First-principles data

G0W0@r2SCAN + r2SCAN+rVV10 relaxation energies predicts that the B_i defect in cubic aluminum antimonide (remark: a lower state may be missing; the guest may have taken a host atom's site; spin-orbit coupling matters here, and is left out; a charge may not be stable; not converged with the cell's size; not checked against measurements) has a transition level above valence band (+1/0) of 0.94 eV.
DD-r2SCAN predicts that the Si_Al-B_Al complex in 2H-aluminum nitride (minimum-energy configuration at every charge state) (remark: not checked against measurements) has a transition level above valence band (0/-1) of 5.83 eV, a pressure coefficient of the transition level's height above the valence band (0/-1) of 17 meV/GPa and a pressure coefficient of the transition level's depth below the conduction band (0/-1) of 26 meV/GPa.
DD-RSH-CAM gives the B_F defect in rhombohedral yttrium oxyfluoride in R-3m (remark: the host's gap may be too wide) a transition level above valence band (+4/+2) of 5.56 eV, a transition level below conduction band (+4/+2) of 2.97 eV, a transition level above valence band (0/-2) of 6.42 eV and a transition level below conduction band (0/-2) of 2.10 eV.
DD-r2SCAN gives the Te_O defect in monoclinic zirconium oxide (4-fold Zr-coordinated O site, mean distance 2.21 Å, total magnetic moment 1 μB for q = +5 and 0 μB for q = +4, metastable configuration for q = +5) (remark: it has rearranged away from the named sites; one charge is never the lowest (negative U); an unsure charge correction) a transition level above valence band (+5/+4) of 1.20 eV and a transition level below conduction band (+5/+4) of 4.81 eV.
PBEsol on r2SCAN geometries predicts that Cu interstitial in a-Nb2O5 (averaged over the lowest-energy site in each cell) (remark: not checked against measurements; a learned potential made the glass) has a transition level above valence band (+2/+1) of 1.37 eV.
DD-RSH-CAM gives Pt on Si's site in α-quartz SiO2 in P3221 (remark: spin-orbit coupling matters here, and is left out; less sure for a partly filled d or f shell; the host's gap may be too wide) a transition level above valence band (-2/-4) of 9.61 eV and a transition level below conduction band (-2/-4) of 1.31 eV.
HISS predicts that the Mn_Ga defect in IGZO in P2/m (no cation disorder, net spin moment per supercell 4 μB in charge state 0 and 5 μB in charge state -1) (remark: this method missed its lab check) has a transition level above valence band (0/-1) of 3.16 eV and a transition level below conduction band (0/-1) of 0.89 eV.
r2SCAN+rVV10 with HSE06 band edges + a hydrogenic model with r2SCAN's band mass gives Al on Cd's site in wurtzite CdS in P63mc (remark: this method missed its lab check) a transition level above valence band (+1/0) of 2.20 eV and a transition level below conduction band (+1/0) of 0.03 eV. When CdS (P63mc) is measured, the defect level below the conduction band is 0.03 eV (for Al, donor, Cd site).
HSE06 gives As on O's site in B-Ta2O5 in C2/c (on the 8f site with 2 Ta neighbours at a mean 1.92 Å) (remark: the host's gap is unsure; not checked against measurements) a transition level above valence band (+3/-1) of 3.77 eV and a transition level below conduction band (+3/-1) of 0.99 eV.
HISS predicts that the B_i defect in 4H-silicon carbide (total spin moment of 1 μB in the +2 charge state and 0 μB in the +1 charge state) (remark: this method missed its lab check) has a transition level above valence band (+2/+1) of 1.83 eV and a transition level below conduction band (+2/+1) of 1.85 eV.
r2SCAN with HSE06 band edges gives the Ta_i defect in c-boron nitride (remark: a lower state may be missing; spin-orbit coupling matters here, and is left out; less sure for a partly filled d or f shell; an unsure finite-size correction; a charge may not be stable; the host's gap may be too narrow; the guest may have taken a host atom's site) a transition level above valence band (+5/+4) of 0.86 eV, a transition level below conduction band (+5/+4) of 4.93 eV, a transition level above valence band (+4/+3) of 0.98 eV and a transition level below conduction band (+4/+3) of 4.81 eV.
G0W0@r2SCAN + r2SCAN+rVV10 relaxation energies gives Rh on W's site in 2H-WSe2 in P63/mmc (remark: less sure for a partly filled d or f shell; a charge may not be stable; not converged with the cell's size; not checked against measurements) a transition level above valence band (-1/-2) of 1.46 eV.
rev-vdW-DF2 gives interstitial In inside the layer in free-standing monolayer InSe (remark: such values missed their lab check) a transition level above valence band (+2/+1) of -0.95 eV, a transition level below conduction band (+2/+1) of 2.41 eV and a transition level relative to the vacuum level (+2/+1) of -7.11 eV.
HSE06 + a hydrogenic model with r2SCAN's band mass predicts that the Na_i defect in rhombohedral antimony tritelluride in R-3m (remark: an unsure finite-size correction; a lower state may be missing; spin-orbit coupling matters here, and is left out; this method missed its lab check) has a transition level above valence band (+1/0) of 0.43 eV and a transition level below conduction band (+1/0) of 0.00 eV.
G0W0@r2SCAN + r2SCAN+rVV10 relaxation energies gives P on Cd's site in wurtzite CdSe in P63mc (remark: spin-orbit coupling matters here, and is left out; not converged with the cell's size; not checked against measurements) a transition level above valence band (+1/0) of 1.79 eV.
dielectric-dependent range-separated hybrid r2SCAN predicts that Bi adatom on free-standing monolayer 2H-MoS2 (remark: such values missed their lab check) has a transition level above valence band (+1/0) of 1.11 eV, a transition level below conduction band (+1/0) of 1.64 eV, a transition level relative to the vacuum level (+1/0) of -5.54 eV, a transition level above valence band (0/-1) of 2.93 eV, a transition level below conduction band (0/-1) of -0.18 eV and a transition level relative to the vacuum level (0/-1) of -3.73 eV.